First-principles data

## CoB in P6_3/mmc, in the unit cell of IrB
r2SCAN+SOC results
largest orbital moment on one atom, in size: 0.042 μB

## TaTi4CN4 in P3m1
PBEsol+SOC results
largest orbital moment on one atom, in size: 0.013 μB

## BaCoS2O8 in C2/m
PBEsol+SOC results
remark: doubtful: the run may have ended in a false, metastable or unconverged electronic or spin state
largest orbital moment on one atom, in size: 0.194 μB

## NiF3 in Pm-3m, in the unit cell of TiF3
r2SCAN+SOC results
largest orbital moment on one atom, in size: 0.104 μB